Calculations on CH3C(C)CCH(ads) on Ru(0001) with rev-vdW-DF2 yield a q_Bader(ads) of -0.92 e, a ΔΦ upon adsorption (1 adsorbate per 1.02 nm²) of -0.62 eV and a maximum harmonic vibrational wavenumber of the adsorbate of 3043 cm⁻¹. With rev-vdW-DF2, we obtain for SiHBr2(ads) on Mo(110) (remark: some starts fell apart, so it may be short-lived) a q_Bader(ads) of -0.57 e, a ΔΦ upon adsorption (1 adsorbate per 1.12 nm²) of -0.19 eV and a maximum harmonic vibrational wavenumber of the adsorbate of 1399 cm⁻¹.